{"formula": "MgHg2S3", "sg": "Imm2, no. 44", "xc": "PBE0", "volume [Å^3/atom]": 24.8}
{"formula": "Sr23MgHf4O32", "sg": "Amm2, no. 38", "xc": "r²SCAN0", "volume [Å^3/atom]": 17.0}